Simulation summary

At the r²SCAN level, the (102) face of aragonite CaCO3 shows an E_surf of 0.6 J/m². Experiment gives CaCO3 (R-3c) a surface energy of 0.23 J/m² (single crystal, 298 K).
At the r2SCAN+rVV10 level, the (1-10) face of In14NbTe14 [P-1, triclinic] shows an E_surf of 0.4 J/m².
At the DFT-LDA level, the (102) surface of Li2PrAlO4 [I-42m] shows an E_surf of 1.4 J/m².
At the r2SCAN+rVV10 level, the (001) face of Sr3AlN3 [C2/m, monoclinic] (remark: may be polar) shows an E_surf of 1.4 J/m².
According to r²SCAN, the (314) surface of V6WRu [I4/mmm] has an E_surf of 3.2 J/m².
According to r²SCAN, the (0001) face of K7NaSn8O12 [R32, rhombohedral] (remark: may be polar) has an E_surf of 0.3 J/m².
At the r²SCAN level, the (021) face of PdRuO4 [Cmmm, orthorhombic] shows an E_surf of 1.2 J/m².
At the r2SCAN+rVV10 level, the (01-1) face of CsCdZn3Ga3Al2Te3Se9 [P1, triclinic] shows an E_surf of 0.6 J/m².